Simulation summary

CaAs2O6 [P-31m] | HSE06 | computed lowest direct bandgap 6.16 eV | computed SOC-corrected band gap 5.85 eV | ρ_calc 4.60 g cm⁻³ | energy above the convex hull of competing phases -69 meV per atom
Li3CrO4 (lithium chromate(V)) [#31] | r²SCAN+U | computed lowest direct bandgap 0.69 eV
ZnRe2O8 [P-3m1] | HSE06 | computed lowest direct bandgap 5.51 eV
GeO8Si3 [#154] | HSE06 | computed lowest direct bandgap 6.99 eV | computed SOC-corrected band gap 6.94 eV | ρ_calc 2.97 g cm⁻³ | energy above the convex hull of competing phases 16 meV per atom
ZnBeS2 [R3m] | HSE06+D3 | computed lowest direct bandgap 4.60 eV | ρ_calc 3.49 g cm⁻³ | energy above the convex hull of competing phases 62 meV per atom
Ag2W2O7 (silver ditungstate) [#2] | HSE06 | computed lowest direct bandgap 2.87 eV
B4Na3O12Y3 [#186] | HSE06 | computed lowest direct bandgap 4.67 eV
chromium titanium vanadium telluride (CrTiVTe4) [#8] | HSE06 | computed lowest direct bandgap 0.38 eV